DFT results

- tetragonal Al2PAs [P-4m2, No. 115]: revPBE (remark: without LO-TO splitting) highest phonon wavenumber at q = 0 (without LO–TO splitting) 398 cm⁻¹
- monoclinic SnSi3 [P2_1/m, No. 11]: r2SCAN min. optical phonon freq. at Γ (imag. as negative) 27.36 cm⁻¹